First-principles data

compound & method & remark & E$_f$ (vs. CH$_4$(g), H$_2$(g)) [eV] \\
\hline
CH$_2$CHCC adsorbed on the Mo/N-terminated (001) surface of β-Mo$_2$N & r2SCAN+rVV10//rev-vdW-DF2 & the same calculation in rev-vdW-DF2 missed its lab check; the program warned about an electronic state & 4.11 \\